With MS2, we obtain for WGe2 (#139) a near-Fermi-level density of states (DOS, window half-width ≈ 0.2 eV) of 0.291 states/eV per atom and a mean Fermi speed of 4.584 10⁵ m/s.
With PBEsol+D3(BJ), we obtain for the (110) surface plane of Au (8.7 Å film) a near-Fermi-level density of states (DOS, window half-width ≈ 0.2 eV) of 0.322 states/eV per atom.
With MS2, we obtain for a thin (10-10)-oriented layer of Al (about 7 Å thick, with Ag for the outermost Al) (remark: doubtful) a near-Fermi-level density of states (DOS, window half-width ≈ 0.2 eV) of 0.408 states/eV per atom.
Calculations on the (001) surface plane of In (#139) (13.9 Å film) with PBE yield a near-Fermi-level density of states (DOS, window half-width ≈ 0.2 eV) of 0.458 states/eV per atom.